formula, symmetry, method, result
ScNiRhCu, Pmmm, r²SCAN, unscreened plasma energy of free electrons 4.27 eV; least unscreened plasma energy over polarisations 3.78 eV; lowest plasmon 11.97 eV; sunlight absorbed by an opaque piece 42 %; daylight through a 10 nm film 12 %; width of hyperbolic range 0.00 eV
Ba3CaSn2O6, P-3m1, r²SCAN, mean Bader basin volume (Ba) 25.0 Å³; mean Bader basin volume (Ca) 10.9 Å³; mean Bader basin volume (Sn) 24.9 Å³; mean Bader basin volume (O) 15.5 Å³
LiTi₃Cl₈, Cm, r²SCAN+U+rVV10 shifted to the HSE06 gap, refractive index at 589 nm (along b) 1.11; refractive index at 589 nm (perpendicular to the ab plane) 1.85; refractive index at 589 nm (along a) 2.03
SrCuZn₂, R3m, r²SCAN, field gradient Vzz (Sr) -6.84 ×10²¹ V/m²; field gradient's asymmetry (Sr) 0.00; quadrupole coupling size (Sr) 50.5 MHz; highest NQR line (Sr) 8.41 MHz; field gradient Vzz (Cu) 6.20 ×10²¹ V/m²; field gradient's asymmetry (Cu) 0.00